HSE06+D3 predicts that ordered Hf0.5Zr0.5Se1.75Te0.25 [Pm, monoclinic] (ε_[100] = -1.5%, uniaxial) has a calculated lowest direct band-gap energy E_dir of 0.516 eV, a ΔE vs. the undeformed cell of 2.037 meV/atom and a stress along the uniaxial loading direction (positive for tension) of -1.615 GPa.
r2SCAN predicts that Ni12Fe3Mn [P4/mmm, tetragonal] has a volume of 10.9 A^3/atom.
r2SCAN gives Zr2GeSb3 [P-4m2] a mass per unit volume of 7.563 g/cm3, a ⟨dNN⟩ of 2.932 Å, a unit-cell edge length a of 3.954 Å, a lattice parameter c of 8.712 Å and a first-shell ⟨d⟩ at the Sb site of 3.113 Å.
r2SCAN gives Pb2Sn2MgS5 [R3m] (at 2 GPa) a volume of 23.3 A^3/atom.
r²SCAN+D3(BJ)-ATM gives TiTa3O8 [I-42m, tetragonal] an average DOS within approximately ±0.4 eV of the Fermi level of 0.359 states/eV per atom, a spin polarization near EF of 95.80 % and a largest local spin magnetic moment μ_spin of 1.139 μ_B.
SevenNet-0 (machine-learned potential) predicts that Sn2Sb2O7 [C2/m, monoclinic] (remark: without LO-TO splitting) has a highest phonon wavenumber at q = 0 (without LO–TO splitting) of 605 cm⁻¹.
r2SCAN predicts that Sn5Si4C [Imm2, orthorhombic] has a unit-cell edge length a of 3.997 Å, a b-axis lattice constant of 4.048 Å, a lattice parameter c of 29.97 Å, a mass per unit volume of 4.916 g/cm3 and a ⟨dNN⟩ of 2.469 Å.
r²SCAN+SOC predicts that Co2P [Fm-3m, cubic] has an average DOS within approximately ±0.4 eV of the Fermi level of 0.590 states/eV per atom.
MACE-MPA-0 (machine-learned potential) gives KH2PO3Se [Cm, monoclinic] a lowest optical phonon frequency at Γ (imaginary shown as negative) of 68.61 cm⁻¹.
PBEsol gives CrIr3 [P63/mmc] (+1.5% uniaxial strain along [0001]) a ΔE vs. the undeformed cell of 5.315 meV/atom and a stress along the uniaxial loading direction (positive for tension) of 8.384 GPa.
r²SCAN+D3(BJ) predicts that ordered W0.5Mo0.5VSe4 [Cm, monoclinic] ((100) plane strained biaxially by -2.4%, remaining dimensions unchanged) has an average DOS within approximately ±0.4 eV of the Fermi level of 0.373 states/eV per atom, a ΔE vs. the undeformed cell of 17.11 meV/atom and a direction-averaged in-plane stress σip (positive for tension) of -5.958 GPa.
PBEsol gives Cu3Ge [I4/mmm, tetragonal] a mass per unit volume of 8.944 g/cm3, a ⟨dNN⟩ of 2.583 Å, a unit-cell edge length a of 3.662 Å, a lattice parameter c of 7.290 Å and an avg. NN distance at the Cu site (12 neighbors) of 2.585 Å.